DFT results

With GGA-PBEsol, we obtain for CuHP2O6 in R32 a density of 5.029 g/cm³, a mean distance to the nearest neighbour of 1.700 Å, a lattice constant a of 4.585 Å, a lattice constant c of 12.11 Å and a mean distance from the Cu site to its 3 nearest neighbours of 1.861 Å.

With GGA-PBEsol, we obtain for Co10Rh5Ni in Pm a density of 10.44 g/cm³, a mean distance to the nearest neighbour of 2.465 Å, a lattice constant a of 4.395 Å, a lattice constant b of 5.145 Å, a lattice constant c of 8.180 Å and a β of the conventional cell of 90.01 °.

With GGA-PBEsol, we obtain for RuCo2Pd in P4/mmm (remark: doubtful) a density of 10.90 g/cm³, a mean distance to the nearest neighbour of 2.502 Å, a lattice constant a of 3.024 Å, a lattice constant c of 5.421 Å and a mean distance from the Co site to its 14 nearest neighbours of 2.699 Å.

With GGA-PBE, we obtain for MnCa4S5 in P-6m2 a density of 2.318 g/cm³, a mean distance to the nearest neighbour of 2.692 Å, a lattice constant a of 4.735 Å, a lattice constant c of 27.70 Å and a mean distance from the Ca site to its 4 nearest neighbours of 2.744 Å.